Computed values

In$_7$NAs$_6$ (R3) | r2SCAN | mass density 5.747 g/cc | average nearest-neighbor distance 2.476 Å | a 11.10 Å | lattice parameter c 10.30 Å | mean radius of the first coordination shell around the indium site 2.522 Å
AlInMg (Imma) | r2SCAN | mass density 4.119 g/cc | average nearest-neighbor distance 2.831 Å | a 5.257 Å | b lattice parameter 6.901 Å | lattice parameter c 7.384 Å | average of the 6 shortest interatomic distances from the In site 2.986 Å
Zr$_2$HfMg$_3$N$_6$ (C2/m) | r2SCAN | mass density 6.297 g/cc | average nearest-neighbor distance 2.226 Å | a 5.547 Å | b lattice parameter 9.608 Å | lattice parameter c 5.448 Å | angle between the a and c axes of the conventional cell 109.8 deg
sodium iodate (NaIO$_3$) (R3c) | r2SCAN | mass density 4.214 g/cc | average nearest-neighbor distance 1.940 Å | a 5.700 Å | lattice parameter c 16.63 Å | average of the 6 shortest interatomic distances from the Na site 2.496 Å [measured: NaIO3 (Pnma): density = 4.3 g/cm³]
W$_5$Cr$_4$V$_3$ (Imm2) | r2SCAN | mass density 12.85 g/cc | average nearest-neighbor distance 2.585 Å | a 4.276 Å | b lattice parameter 12.80 Å | lattice parameter c 6.044 Å | mean bond length at the W site for 8-fold coordination 2.623 Å
ZnSc$_2$BaSe$_5$ (I4/mcm) | HSE06 | mass density 5.446 g/cc | average nearest-neighbor distance 2.661 Å | a 7.775 Å | lattice parameter c 13.87 Å | average of the 8 shortest interatomic distances from the Sc site 2.881 Å
YLiSTe (P3m1) | HSE06 | mass density 4.006 g/cc | average nearest-neighbor distance 2.568 Å | a 4.211 Å | lattice parameter c 6.896 Å | average of the 3 shortest interatomic distances from the Y site 2.721 Å
Zn6Te5S (Cm) | r2SCAN+D3(BJ) | mass density 5.488 g/cc | average nearest-neighbor distance 2.521 Å | a 7.285 Å | b lattice parameter 12.62 Å | lattice parameter c 7.407 Å | angle between the a and c axes of the conventional cell 109.2 deg